Calculated properties

Formula & Symmetry & Case & Functional & Shortest interatomic distance from V in the bulk crystal (charge state -1) [Å] & net charge on the vanadium atom from Löwdin population analysis, for the bulk defect with total charge -1 [e] & Hirshfeld magnetic moment of V in the bulk in charge state -1 [μB] \\
\hline
Si & Fd-3m & V on Si's site at the perfect 60° dislocation, Burgers vector 1/2⟨110⟩, line along ⟨110⟩, glide plane (111), core structure: glide set, with a 5/7 ring and its core atoms paired along the line, one defect per 15.4 Å of line & DFT (r2SCAN) & 2.43 & 0.72 & 1.90 \\